DFT results

r2SCAN+rVV10 run on (11-20)-oriented N1 Na1 Si1 surface in R3m, no. 160 finished: surface energy = 1.1 J/m²